MoS<sub>2</sub>, 2D sheet by DFT-PBE → ionization energy 5.95 eV
NaHFCl in R3m, (11-20) surface, 10.2 Å film by DFT-r2SCAN → electron affinity 1.62 eV